According to TPSS, Hf8Ga2SiGe (space group P422) (remark: doubtful: it includes the strain energy of another functional's geometry) has an energy of mixing ΔE_mix (reference states: Hf4GaSi and Hf4GaGe, both in space group I422) of -1.383 meV/atom.